Calculated properties

transition-state theory on PBEsol with r2SCAN+rVV10's prefactor run on Cl monomer on Cu(111) (remark: the same calculation in r2SCAN+rVV10 missed its lab check on barriers) finished: rate per path of hopping in the easiest direction (25 °C) = 6.6e+10 s⁻¹
transition-state theory on RPBE with PBEsol's prefactor run on single Cu adatom on the Ru_0.75Mn_0.25 top layer of Ru(0001) (remark: not checked against measurements; the added element's arrangement is assumed) finished: rate per path of hopping in the easiest direction (25 °C) = 1.5e+08 s⁻¹, rate per path of hopping in the easiest direction (100 °C) = 1e+09 s⁻¹, rate per path of hopping in the easiest direction (250 °C) = 9.1e+09 s⁻¹, rate per path of hopping in the easiest direction (400 °C) = 3e+10 s⁻¹